BEEF-vdW on rescaled rev-vdW-DF2 geometries run on Pd in place of one Ni atom in the top plane of the ferromagnetic Ni(100) surface (remark: the same calculation in rev-vdW-DF2 missed its lab check on pure metals) finished: formation energy of substitutional Pd on the Ni site, referenced to solid Pd and ferromagnetic solid Ni = -0.34 eV, E_seg (vs. equivalent site 5.2 Å deep, negative when this site is preferred) = -0.61 eV
r2SCAN+rVV10 run on (101)-oriented alpha-cristobalite SiO2 with 4.9 Q3 Si-OH surface sites per nm², band of the O-H stretch of hydrogen-bonded OH bonded to Si (one mode per cell) at the reacting site before the step O-MoOCl3* + NH3 → O-MoOCl2(NH2)* + HCl (earlier: MoOCl4 binds at O-H and loses Cl as HCl), 1.6 nm² surface cell (remark: such values missed their lab check in r2SCAN+rVV10; rough for a hydrogen-bonded group) finished: Morse-corrected vibrational frequency = 3460 cm^-1
harmonic transition-state theory on rev-vdW-DF2 run on the reaction C6H6* → cyclo[CCHCHCHCHCH]* + H* on Si-terminated tetragonal WSi2(112) precovered with 14.5 Si per nm², 1.24 nm² cell (remark: this method missed its lab check on clean surfaces' barriers; the layer rearranges into a lower form than its reference; an adsorbed state may be short-lived; the search may have missed a lower arrangement of the layer) finished: log10(kf/s⁻¹) at 200 °C = 3.5, log10(kf/s⁻¹) at 300 °C = 5.3, log10(kf/s⁻¹) at 400 °C = 6.5
PBEsol ΔSCF on r2SCAN+rVV10 geometries run on zinc-blende ZnS(110), with one H2S for each top Zn, a third of them split into SH and H, surface S atom (bonded to Zn, and to Si of the adsorbate; accepting 2 H bonds from S; 0.1 Å below the adsorbate-free surface's top heavy atom) beside the adsorbed product of the step S-H* + SiH3(NiPr2) → S-SiH3* + HNiPr2, coverage 0.82 per nm² (remark: its lab check passed, but had no case like this; the surface is metastable, as it has a lower form; the product may have lower forms) finished: EB(S 2p3/2) (adsorbate-free surface E_vac = 0, calibrated to one experimental line) = 166.40 eV, S 2p3/2 chemical shift referenced to the substrate's own S 2p3/2 line = -0.08 eV
DFT (r2SCAN) run on amorphous In-Ga-Zn oxide (In:Ga:Zn = 1:1:4), Zn atom (bonded to 4 O at 1.89 to 2.03 Å), defect-free, quenched sample 6 (remark: such values missed their lab check; a learned potential made the glass) finished: nuclear quadrupole coupling constant C_Q of ⁶⁷Zn = -18.6 MHz, quadrupolar asymmetry = 0.78
hybrid DFT (HSE06) run on rock-salt MgO, nitrogen at the oxygen position complexed with aluminum at the magnesium position (N_{O}–Al_{Mg}), charge +1, spin 1/2, about C2v symmetry, nucleus: N with 1 Al at 1.98 Å and 5 Mg at 2.15 to 2.24 Å, part of the defect and with the most spin finished: principal component of A(¹⁴N) with the smallest absolute value = -21.9 MHz, ¹⁴N A-tensor eigenvalue of intermediate magnitude = -22.2 MHz, largest-magnitude principal value of the ¹⁴N hyperfine tensor = 85.6 MHz, core-polarization correction to the ¹⁴N Fermi-contact hyperfine coupling = -35.3 MHz
r2SCAN molecular dynamics run on rearranged form of fluorinated β-Ga2O3(010), with terminal F and bridging F, recoil ejection of O from the surface, kick along the outward normal to the O atom, which has 3 O-Ga bonds to the surface and lies 1.75 Å below the highest atom, 1.37 nm² cell at 0 K, one trajectory after a recoil of 9.664 eV finished: net potential-energy increase ΔEp after 74.83 fs = 8.50 eV, net potential-energy increase ΔEp after 95.83 fs = 8.50 eV
DFT (r2SCAN) run on amorphous In-Ga-Zn oxide (In:Ga:Zn = 2:3:1), O atom (bonded to 2 Ga and 1 Zn; 2.57 Å from the defect) at interstitial H (charge -1; as H on metal; nearest metals Ga at 1.7 Å, Zn at 1.8 Å, Ga at 2.7 Å, Ga at 3.1 Å and In at 3.2 Å) (remark: not checked against measurements; a learned potential made the glass; usually not the lowest form at this charge; without the cell's charged background, about 0.2 eV higher per unit of positive charge; with the core hole its sign may differ) finished: initial-state ΔBE(O 1s) vs. the O mean in the defect-free film = 0.03 eV, initial-state O 1s core-level shift (CLS) from the same atom's binding energy in the pristine structure = -0.15 eV